Calculated properties

## zirconium (Zr) (P63/mmc), Fe interstitial migration
RPBE on r²SCAN geometries results
remark: the same calculation in r2SCAN missed its lab check
energy of the highest saddle above the substitutional guest: 0.43 eV